First-principles data

r2SCAN predicts that Ta2MnB2 (space group P4/mbm) has a volume scaling exponent of the magnetic moment of 8.08 and a K of 255 GPa. r2SCAN+U gives CaNi(AsO4)(OH) (space group P212121) a G of 54.4 GPa, a Young's modulus (Y) of 139 GPa, a Poisson's ratio (μ) of 0.27, a mass density of 4.32 g cm⁻³, a K of 101 GPa and a Ranganathan–Ostoja-Starzewski anisotropy index of 0.10. Experiment gives it a density of 4.27 g/cm³ (nickelaustinite). r2SCAN+rVV10 gives monoclinic Rh2Bi5 (space group C2/c) an electronic density of states N(EF) with SO coupling of 0.50 per eV per atom. r2SCAN+rVV10 gives monoclinic Cs2KPaSe4 (space group P2/m) an elastic stiffness constant C44 of 19.9 GPa, an elastic stiffness constant C55 of 12.1 GPa, an elastic stiffness constant C66 of 15.0 GPa, an elastic stiffness constant C15 of -1.4 GPa, an elastic stiffness constant C25 of 6.7 GPa and an elastic stiffness constant C35 of -2.0 GPa. r2SCAN gives SrLaVO4 (space group Cc) a mean atomic spin moment of vanadium including its induced spin density of 1.9 Bohr magnetons. r2SCAN predicts that monoclinic Li2MnHf2Se6 (space group C2/m) has a VB1–VB2 splitting in the spin channel of the VBM of 0.09 eV. r2SCAN predicts that ZrCo4Zn8 (space group I4/mmm) has an optical reflectivity R at 450 nm of 52 %, an optical reflectivity R at 550 nm of 51 %, an optical reflectivity R at 633 nm of 56 % and an optical reflectivity R at 650 nm of 57 %. r2SCAN gives tetragonal Y5P4O (space group I4) a zz component of the P electric-field-gradient tensor in its principal axis system of 0.66 ×10²¹ V/m², an asymmetry parameter of the electric field gradient at P of 0.55, a zz component of the O electric-field-gradient tensor in its principal axis system of -2.55 ×10²¹ V/m², an asymmetry parameter of the electric field gradient at O of 0.00, a magnitude of the O quadrupole coupling constant of 1.58 MHz and a highest zero-field quadrupole resonance frequency of the O nuclei of 0.474 MHz.